First-principles data

Within optB86b-vdW on r2SCAN geometries, chromium hopping between interstitial positions in Ta in P4_2/mnm, tetragonal (remark: the same calculation in r2SCAN missed its lab check) is found to have an energy of the highest saddle above the substitutional guest of 3.49 eV.